First-principles data

1. Cd2HgS2Se (P3m1): PBE+D3(BJ) (remark: doubtful: the gap is so narrow that the bands may be inverted) effective mass of electrons 0.04 m₀
2. reidite (O4SiZr) (#88), -1% biaxial strain parallel to (100): DFT-r2SCAN (remark: doubtful) effective mass of electrons 3.80 m₀
3. Br2NbSe2 (#12), +3.6% biaxial strain parallel to (001): r²SCAN+D3(BJ)-ATM effective mass of electrons 0.60 m₀
4. ordered PbS0.5Te0.25Se0.25 (#6): DFT (LDA) effective mass of electrons 0.24 m₀
5. Ge3O8Zr (#21), -3% (100) biaxial strain, out-of-plane dimension fixed: DFT-PBE effective mass of electrons 0.39 m₀
6. AlAs2In2P (#8): MS2 effective mass of electrons 0.07 m₀
7. In3AlN4 (Cm), -0.75% biaxial strain in the (001) plane: TPSS (remark: doubtful: the gap is so narrow that the bands may be inverted) effective mass of electrons 0.05 m₀
8. ordered MgSn0.5Ge0.5O3 (#146), uniaxial strain ε = +1.6% along [1-100]: DFT-PBEsol effective mass of electrons 0.30 m₀
9. BaO6PbZr2 (#25): DFT-PBEsol effective mass of electrons 0.68 m₀
10. ilmenite-type MnNiO3: DFT-PBE (remark: not the ground state; doubtful: the gap is so narrow that the bands may be inverted) effective mass of electrons 2.29 m₀
11. O7Tl4V2 (#164): PW91 (remark: doubtful) effective mass of electrons 1.26 m₀
12. BaIn2O5Sr (#9), uniaxial strain ε = +1.5% along [100]: DFT-PBE effective mass of electrons 0.27 m₀